[r²SCAN+U] orthorhombic lithium chromium chloride Li5CrCl8 (No. 65): C44 = 18.2 GPa, C55 = 11.9 GPa, C66 = 18.1 GPa
[r²SCAN] Nb2(PO4)3 (C2/c): C44 = 42.1 GPa, C55 = 42.0 GPa, C66 = 52.3 GPa, C15 = 21.3 GPa, C25 = 0.2 GPa, C35 = 5.4 GPa